Calculated properties

The carbon–zinc complex (C_{N}–Zn_{Al}) in AlN (charge -1, spin 1/2, about C3v symmetry, nucleus: Al with 4 N at 1.86 to 1.90 Å, 4.89 Å from the atom with the most spin, mean of 3 alike) was studied in r2SCAN on HSE06 geometries, where its aluminum-27 nuclear quadrupole coupling eQV_zz/h equals -1.62 MHz and its Voronoi atomic spin population ρ equals 0.004 electrons.